Within TM, CsKTaBr4I2 (I-4m2) is found to have a density of states within about 0.4 eV of the Fermi energy of 0.720 states/eV per atom.

A neutral In-on-Ga antisite defect in MgIn4Ga4 (I4/mmm) (supercell size: 27 atoms) was studied in r2SCAN, where its density of states within about 0.4 eV of the Fermi energy equals 0.387 states/eV per atom.

Within LDA, W on the Ti site in MAX-phase Ti2GaN (1/16 substitution) is found to have a density of states within about 0.4 eV of the Fermi energy of 0.439 states/eV per atom.

SrPt3P (C2/m) was studied in LDA, where its density of states within about 0.4 eV of the Fermi energy equals 0.410 states/eV per atom.

A neutral In-on-Zr antisite defect in Zr4InGe (P4/mcc) (supercell size: 24 atoms) was studied in PBEsol, where its density of states within about 0.4 eV of the Fermi energy equals 0.800 states/eV per atom.

Neutral interstitial H in RuNi6Zn (P4/mmm) (supercell size: 32 atoms) was studied in HSE06, where its density of states within about 0.4 eV of the Fermi energy equals 0.623 states/eV per atom.

A neutral Y monovacancy in Y6VO12 (R-3) (supercell size: 38 atoms) was studied in r²SCAN+rVV10, where its density of states within about 0.4 eV of the Fermi energy equals 0.119 states/eV per atom, its spin polarization around the Fermi energy equals -52.82 %, its total magnetic moment per cell equals 5 μ_B and its largest local spin magnetic moment μ_spin equals 0.720 μ_B.

La3Pt3Ge (P-1) was studied in r2SCAN, where its density of states within about 0.4 eV of the Fermi energy equals 0.711 states/eV per atom.

Nb on the Zr site (8-fold site) in Zr5Si3N (P63/mcm) (1/20 substitution) was studied in r²SCAN+D3(BJ), where its density of states within about 0.4 eV of the Fermi energy equals 0.366 states/eV per atom.

A neutral Ge monovacancy (site 3 of 3) in ordered Sn0.375Si0.125Ge0.5 (Amm2) (supercell size: 32 atoms) was studied in r2SCAN, where its density of states within about 0.4 eV of the Fermi energy equals 0.205 states/eV per atom.

Ni on the Pt site in RuPt (C2/m) (1/18 substitution) was studied in HSE06, where its density of states within about 0.4 eV of the Fermi energy equals 0.756 states/eV per atom.

Pb on the Ti site in Ti2AlC MAX phase (P63/mmc) (1/16 substitution) was studied in HISS, where its density of states within about 0.4 eV of the Fermi energy equals 0.259 states/eV per atom.

CuAuAgIn2 (P3m1) was studied in GAM (remark: doubtful), where its density of states within about 0.4 eV of the Fermi energy equals 0.250 states/eV per atom.

Ca4AgAu3Pb8 (I-42m) was studied in HISS, where its density of states within about 0.4 eV of the Fermi energy equals 0.378 states/eV per atom.

A neutral Pd-on-Sc antisite defect in ScPd2Ni (P4/mmm) (supercell size: 32 atoms) was studied in MS0, where its density of states within about 0.4 eV of the Fermi energy equals 0.572 states/eV per atom, its spin polarization around the Fermi energy equals -51.96 % and its largest local spin magnetic moment μ_spin equals 0.824 μ_B.

Within rVV10, Ni on the Fe site (next to 4 Fe and 4 Ge) in D03 Fe3Ge (1/24 substitution) is found to have a density of states within about 0.4 eV of the Fermi energy of 0.875 states/eV per atom, a spin polarization around the Fermi energy of -11.15 %, a total magnetic moment per cell of 43.3 μ_B and a largest local spin magnetic moment μ_spin of 2.530 μ_B.